First-principles data

When amorphous indium tungsten zinc oxide (In:W:Zn = 3:1:2 in atomic ratio) with interstitial hydrogen (realization no. 1 of the 155-atom cell) is calculated with HSE06 hybrid DFT (remark: a learned potential made the glass; the activation energy is too high, to judge by measurements on In-Ga-Zn oxides), the macroscopic migration barrier, highest saddle on the easiest long-range path minus deepest-site energy, q = +1 is 1.09 eV.
When amorphous indium aluminum zinc oxide (In:Al:Zn = 3:1:2 in atomic ratio) with interstitial hydrogen (realization no. 4 of the 154-atom cell) is calculated with HSE06 (relaxed in HSE06) (remark: a learned potential made the glass; the activation energy is too high, to judge by measurements on In-Ga-Zn oxides), the macroscopic migration barrier, highest saddle on the easiest long-range path minus deepest-site energy, q = +1 is 1.43 eV.
When amorphous indium hafnium zinc oxide (In:Hf:Zn = 3:1:2 in atomic ratio) with interstitial hydrogen (realization no. 4 of the 145-atom cell) is calculated with HSE06 hybrid DFT (remark: a learned potential made the glass; the activation energy is too high, to judge by measurements on In-Ga-Zn oxides), the macroscopic migration barrier, highest saddle on the easiest long-range path minus deepest-site energy, q = +1 is 1.26 eV.
When H_i in a-In-Sn-O (In:Sn = 5:1) (realization no. 2 of the 155-atom cell) is calculated with HSE06 (relaxed in HSE06) (remark: a learned potential made the glass; the activation energy is too high, to judge by measurements on In-Ga-Zn oxides), the macroscopic migration barrier, highest saddle on the easiest long-range path minus deepest-site energy, q = +1 is 1.43 eV.
When amorphous indium tin zinc oxide (In:Sn:Zn = 1:1:1 in atomic ratio) with interstitial hydrogen (realization no. 1 of the 150-atom cell) is calculated with HISS (remark: a learned potential made the glass; the activation energy is too high, to judge by measurements on In-Ga-Zn oxides), the macroscopic migration barrier, highest saddle on the easiest long-range path minus deepest-site energy, q = +1 is 1.85 eV.
When amorphous indium tin zinc oxide (In:Sn:Zn = 4:1:1 in atomic ratio) with interstitial hydrogen (realization no. 1 of the 150-atom cell) is calculated with HSE06 hybrid DFT (remark: a learned potential made the glass; the activation energy is too high, to judge by measurements on In-Ga-Zn oxides), the macroscopic migration barrier, highest saddle on the easiest long-range path minus deepest-site energy, q = +1 is 1.28 eV.